Formula & Case & Method & Remark & Post-adsorption work function φ [eV] \\
\hline
bare (0001)-oriented cobalt surface & intact adsorbed AlEt3, adsorption density 1.19 nm⁻² & r²SCAN on r²SCAN+rVV10 geometries & partly dissociated, with a bond stretched by over 18%; at best metastable, as a reacted form is lower & 4.16 \\